First-principles data

adsorbate-free TiN(100), reaction MgCp2 → Mg(C5H5)* + C5H5* (dissociative adsorption), in-plane supercell area 1.16 nm² by r2SCAN+rVV10 (remark: this method missed its lab check on barriers; a higher saddle may lie on the way; a lower path may exist; a structure isn't fully relaxed; the saddle covers only a later part of the step; the saddle may be that of another motion) → activation energy from the start of the reaction path 0.58 eV, relative energy of the transition state (zero = separated reactants) -0.49 eV, Ea,overall (largest energy increase from any state to a later one) 0.58 eV
bare monoclinic-phase HfO2 (001) substrate, surface Hf atom (bonded to 6 O, and to N of the adsorbate; 1.0 Å below the adsorbate-free surface's top heavy atom) beside intact adsorbed N2H4, θ = 0.95 nm⁻² by r2SCAN on r2SCAN+rVV10 geometries (remark: the surface is metastable, as it has a lower form) → ground-state partial charge on Hf from Bader analysis 2.61 e, Bader charge on Hf in the core-hole state, including the charge of the hole 2.73 e
initially adsorbate-free W(110) slab with O added at an areal density of 3.5 nm⁻², recoil ejection of W from the surface, surface-normal outward recoil, Er = 12.17 eV, W with 10 W-W / 1 W-O bonds to the surface, 1.15 Å below the topmost atom, lateral cell 0.85 nm², 0 K, one trajectory by r2SCAN molecular dynamics → normal translational energy En of W at time 15.54 fs 10.71 eV, normal translational energy En of W at time 32.35 fs 8.74 eV, normal translational energy En of W at time 47.31 fs 7.33 eV, normal translational energy En of W at time 68.31 fs 5.39 eV, normal translational energy En of W at time 89.31 fs 3.89 eV, normal translational energy En of W at time 116.31 fs 2.50 eV
α-quartz SiO2 (P3221), interstitial Na, charge +1, C1 but nearly C2 symmetry, atom: the defect's Na, with 6 O as neighbours by DFT (r2SCAN) → single-atom spring constant k_max along the stiffest direction with all other atoms clamped 13.5 eV/Å², self-force constant along the middle principal axis with the rest of the lattice frozen 2.51 eV/Å², on-site force constant along the softest direction (all other atoms fixed) 1.91 eV/Å²
adsorbed NH2NH on Me-amd-precovered (3.1 nm⁻²) Ru(0001), 1.59 nm² cell, Me-amd: N,N'-dimethylacetamidinate by rev-vdW-DF2 → minimum adsorbate–surface N–Ru distance 2.11 Å, length of the N–H bond in the adsorbed state 1.03 Å, d(N–N) in the adsorbate 1.45 Å
zincite (zinc monoxide), S–vacancy defect pair (S_O–V_Zn), charge -2, Cs symmetry, local vibrational mode: the 3rd highest of 4 found about its light atoms, mainly a stretch of Zn-S, in a phonon gap by DFT (r2SCAN) → squared amplitude of the normalised mass-weighted eigenvector on a nearby Zn atom (4th largest value among 4 such atoms) 0.02, angle between the c axis and the displacement of the defect S atom 30 degrees
wurtzite beryllium monoxide, B on the Be site, charge -3, atom: Be with 3 O at 1.62 to 1.70 Å, 1 B at 1.77 Å and 2 Be at 2.12 to 2.28 Å, 1.8 Å from the defect by DFT (r2SCAN) → ground-state q_Bader(Be) 1.66 e, shift in the QTAIM atomic charge of Be from its value in the defect-free crystal -0.06 e
CaF2 (Fm-3m), interstitial Ag, in the lowest form on its migration path by DFT (r2SCAN) (remark: not checked against measurements) → relaxation volume of the defect with charge 0 24.6 Å3
F-doped amorphous In-Ga-O (one F_O, In:Ga = 1:5), site: O, original coordination: 2 Ga (1.84, 1.87 Å) + 1 In (2.09 Å), Fermi level: CBM, reference states: ½F2 and ½O2 by HSE06 (relaxed in HSE06) (remark: a learned potential made the glass; not checked against measurements; one site in one model; includes a lasting rearrangement of the glass) → formation energy at charge +1 -0.79 eV
zinc blende gallium monoarsenide, O–Se defect pair (O_As–Se_As), charge +1, spin 1/2, about Cs symmetry, nucleus: Ga with 2 As at 2.46 Å and 1 Se at 2.58 Å, with the most spin by DD-PBE0 on HSE06 geometries (remark: this charge is never the stable one) → spin density integrated over the atom's Voronoi cell 0.374 electrons
P substituting for Sc at the coincidence interface of Al3Sc(111) with Ru(0001), one solute atom per 0.87 nm², matched at 3:13 surface cells, rotated by 16.1°, Ru strained by 2.7% and 2.7% by DFT (r2SCAN) (remark: this method missed its lab check; an idealized interface, with no sites tried inside the Ru; the conductor would break within itself first) → change in ideal work of separation per segregant atom, Rice-Wang thermodynamic model, segregant on the Al3Sc fracture surface (negative if embrittling) 0.82 eV, W_sep(segregated) − W_sep(clean) per unit area, solute on the Al3Sc fracture surface 0.15 J m-2
amorphous InGaZnO_x (In/Ga/Zn molar ratio 2/1/2), O atom (bonded to 3 In and 1 Zn; 3.45 Å from the defect) at an O vacancy (charge 0; the missing O was bonded to 2 In and 2 Ga; nearest metals In at 1.9 Å, Ga at 2.1 Å, Ga at 2.2 Å, In at 2.4 Å and Zn at 2.9 Å) by HSE06 on r2SCAN geometries (remark: such values missed their lab check; a learned potential made the glass; it may ionize in a larger cell) → ¹⁷O quadrupolar coupling constant C_Q 4.58 MHz
In-Zn-O in the amorphous phase (In:Zn at. ratio 5:1), O atom (bonded to 3 In; 3.06 Å from the defect) at an O vacancy holding one H (charge +1; as H on metal; the missing O was bonded to 3 In and 1 Zn; nearest metals In at 2.1 Å, In at 2.2 Å, In at 2.6 Å, Zn at 3.3 Å and In at 3.4 Å) by HSE06 on r2SCAN geometries (remark: such values missed their lab check; a learned potential made the glass) → ¹⁷O quadrupolar coupling constant C_Q 5.72 MHz
heterostructure of monolayer GaS on polar monolayer CuBiP2S6, GaS(√3×√3)/polar layer(1×1), interlayer twist 30°, polar layer strained to commensurability, its Cu side at the interface, its dipole toward the interface by r2SCAN+rVV10 (remark: not checked against measurements) → interlayer binding energy 16.48 meV/Å^2, vertical distance between the nearest atomic planes of adjacent layers 3.180 Å, electrostatic potential jump across the slab, top minus bottom vacuum 0.326 V, interfacial electron transfer from the polar layer to the GaS layer -0.24 ×10¹² cm⁻²
hydroxylated alpha-Al2O3 (0001) surface with 15.3 bridging OH groups per square nanometre, reaction O-H* + Cu(hfac)2 → O-Cu(hfac)* + Hhfac (first ligand exchange), in-plane supercell area 1.37 nm² by rev-vdW-DF2//r2SCAN+rVV10 (remark: r2SCAN+rVV10 missed its lab check on barriers) → overall reaction barrier, maximum energy rise from any state to a subsequent state, including product desorption 2.03 eV
a-InGaZnO4 with 6.9 OH/nm², reaction O-Ti(NMe2)3* + H2O → O-Ti(NMe2)2(OH)* + HNMe2 (co-reactant's ligand exchange; following O-H* + Ti(NMe2)4 → O-Ti(NMe2)3* + HNMe2; the grafted Ti is bonded to two O of the surface), in-plane supercell area 1.16 nm² by HSE06-D3(BJ)//r2SCAN+rVV10 (remark: r2SCAN+rVV10 missed its lab check on barriers; a higher saddle may lie on the way; one patch of a glass that a learned potential made; the path ends above the lowest product, and the step's own rise may be far lower) → overall reaction barrier, maximum energy rise from any state to a subsequent state, including product desorption 1.01 eV
Ga-Zn-O in the amorphous phase (Ga:Zn at. ratio 1:5), O vacancy (charge +1; the missing O was bonded to 1 Ga and 3 Zn; nearest metals Ga at 1.7 Å, Zn at 2.0 Å, Zn at 2.6 Å, Zn at 2.8 Å and Ga at 3.2 Å) by HSE06 on r2SCAN geometries (remark: not checked against measurements; a learned potential made the glass; this form is never the stable one in HSE06) → RMS field spread σB of the whole In, Ga and H EPR hyperfine pattern about its center of gravity 83.7 mT, second-moment width √M2 of the full In, Ga and H ESR hyperfine envelope omitting the nucleus with the largest share of M2 1.4 mT, spin-density participation ratio normalised to a cell of about 150 atoms 0.035
Cu(100) slab, initially bare, with F surface coverage of 1.0 atoms per square nanometre, 1.01 nm² slab cell by RPBE//r2SCAN+rVV10 (remark: r2SCAN+rVV10 missed its lab check on level shifts) → work function 4.63 eV, change in work function from the unmodified surface 0.29 eV
amorphous In-Ga-Zn oxide (In:Ga:Zn = 1:4:1), Zn atom (bonded to 4 O and 1 H; to 4 O without the defect; 1.86 Å from the defect) at interstitial H (charge -1; as H on metal; nearest metals Ga at 1.7 Å, Zn at 1.9 Å, Zn at 2.6 Å, Ga at 3.1 Å and Ga at 3.3 Å) by DFT (r2SCAN) (remark: not checked against measurements; a learned potential made the glass; usually not the lowest form at this charge; without the cell's charged background, about 0.2 eV higher per unit of positive charge; with the core hole its sign may differ) → initial-state chemical shift of the Zn 1s binding energy from its mean in the defect-free film 0.05 eV, initial-state Zn 1s core-level shift (CLS) from the same atom's binding energy in the pristine structure -0.08 eV
aqueous oxidation of the Si-C bond in Si(OH)F2-CH2SiH3, a cluster model of SiC or SiCO, by peracetic acid, microsolvated by 3 additional H2O, c(etchant) = 1 mol/L, oxidation in multiple steps by PBE0-D3(BJ)/SMD//B3LYP-D4 (remark: this method missed its lab check; the change with temperature is unreliable) → log10(k_Eyring/s⁻¹) per bond at 80 °C with 1 mol/L etchant -5.5
Si dangling bond (backed by two Si and one Ge) with added O near the interface of SiO2 on Si0.5Ge0.5(001) strained to Si, 0.8 Å deep in Si0.5Ge0.5, measured from interface 2 by HISS (remark: one site in one model; the site was built around H, so may be tight; a lower structure may be missing; the passivant also bonds to other atoms; not checked against measurements) → O binding energy at fixed charge state q = -1 (free-atom reference, positive = bound) 6.17 eV, binding energy (BE) relative to gas-phase atomic O (EF − E_VBM = 0 in Si0.5Ge0.5, positive means bound) 5.45 eV, oxygen binding energy referenced to the isolated atom (Fermi energy at the center of the Si0.5Ge0.5 bandgap, positive if favorable) 5.94 eV, O binding energy Eb (free-atom reference, positive if bound, EF at the Si0.5Ge0.5 CBM) 6.17 eV
conversion of the ring species cyclo[CH(SiCl3)CHCHCHCH]* to cyclo[CH(SiCl2)CHCHCHCH]* with release of Cl* onto Si/Ti-terminated Ti5Si3(0001) by harmonic transition-state theory on RPBE//rev-vdW-DF2 (remark: the program warned about an electronic state) → 200 °C forward rate constant, log10(k/s⁻¹) 5.9, 300 °C forward rate constant, log10(k/s⁻¹) 7.1, 400 °C forward rate constant, log10(k/s⁻¹) 8.0, log10(k_rev/s⁻¹) at 300 °C, per site at unit coverages -11.0, base-10 logarithm of the reactive sticking coefficient at 300 °C -7.1
SiHCl3(ads) → SiCl3(ads) + H(ads) on clean Si-terminated ZrSi2(021), axes c < a < b by harmonic transition-state theory on RPBE//rev-vdW-DF2 → log10(k_rev/s⁻¹) at 300 °C, per site at unit coverages 0.8, base-10 logarithm of the reactive sticking coefficient at 300 °C -10.0
HF adsorbed on CsCl-type RuSi(110), Ru/Si termination, F precoverage 14.4 nm⁻², slab cell with a surface area of 0.97 nm² by r2SCAN+rVV10//rev-vdW-DF2 (remark: the same calculation in rev-vdW-DF2 missed its lab check on clean surfaces; the surface itself rearranges; the layer rearranges into a lower form than its reference; an adsorbed state may be short-lived; the layer has a lower arrangement that the search missed; the search may have missed a lower arrangement of the layer; may include a further rebuilding of the surface; the layer is metastable; it binds differently on the clean surface) → adsorption energy difference from the bare surface (positive if weaker) -0.30 eV